Calculated properties

When the SSSF (3,1) on (0001) in silicon carbide (SiC) [P63mc] (4H stacking, Zhdanov indices ordered towards the Si face, biaxial ε_∥ = −2%, negative for compression, fault periodicity 51 Å) is calculated with HSE06 on r2SCAN geometries (remark: not checked against measurements), the calculated energy gap E_g of the pristine crystal (no fault) is 2.986 eV.